First-principles data

- In4FeMg in Pmma: r2SCAN Mg-site Vzz -1.32 ×10²¹ V/m², electric field gradient asymmetry η at the magnesium nucleus 0.59, magnitude of e²qQ/h at the Mg site 6.36 MHz, highest zero-field quadrupole resonance frequency of the Mg nuclei 1.80 MHz, Fe-site Vzz -2.76 ×10²¹ V/m², electric field gradient asymmetry η at the iron nucleus 0.73
- VCrMn2 in P4/mmm: r2SCAN imaginary dielectric function ε2 (interband only) at 0.5 eV 17, imaginary dielectric function ε2 (interband only) at 0.75 eV 11, imaginary dielectric function ε2 (interband only) at 1 eV 9.8, imaginary dielectric function ε2 (interband only) at 1.25 eV 14, imaginary dielectric function ε2 (interband only) at 1.5 eV 16, imaginary dielectric function ε2 (interband only) at 2 eV 17